{"compound": "Mo₅Se₈Te₂", "system": "free-standing 2D crystal", "method": "PBEsol", "E_vac − E_VBM [eV]": 5.21}
{"compound": "LiAuC₂(112̄0) surface", "space_group": "P6̄m2, #187", "system": "16.9 Å slab", "method": "HISS+SOC", "E_vac − E_VBM [eV]": 6.92}
{"compound": "Sn₂PtS₆", "system": "V_S⁰ center (next to 1 Pt and 2 Sn) in a sheet, 27-atom host supercell", "method": "HSE06", "calculated max. energy gap near EF [eV]": 1.754, "calculated gap between the highest occupied and lowest unoccupied levels [eV]": 1.754}
{"compound": "Cd₈S₆SeTe", "space_group": "R3m, #160", "system": "V_S⁰ center (site 6 of 6), 48-atom host supercell", "method": "HSE06", "mean outward displacement of first-shell atoms from the defect site [Å]": -0.221, "max. displacement of host atoms [Å]": 0.683}